With r2SCAN+rVV10, we obtain for orthorhombic Sm3Bi7 [Immm] an occupation n_5d per Sm atom of 2.2, a DOS-weighted average of E − EF over occupied Sm 5d states of -1.87 eV, an occupation n_6s per Bi atom of 1.8, a DOS-weighted average of E − EF over occupied Bi 6s states of -10.55 eV, an occupation n_6p per Bi atom of 3.3 and a DOS-weighted average of E − EF over occupied Bi 6p states of -2.19 eV.